DFT results

film of cubic TiN (100) on rhombohedral KHoS$_2$ (10-14) by r²SCAN+rVV10 → shortest distance across 2.47 Å, interface dipole 0.136 eV
film of orthorhombic ScGe (111) on cubic HoNiSb (110) by r²SCAN+rVV10 → shortest distance across 2.34 Å, interface dipole 0.555 eV
film of cubic Rh (100) on orthorhombic Ta$_3$N$_5$ (110) by r²SCAN+rVV10 → shortest distance across 1.94 Å, interface dipole 0.456 eV
P21/m ZrTe3(001) on P4mm PbTiO3(100) by r²SCAN+rVV10 → shortest distance across 3.20 Å, interface dipole -0.456 eV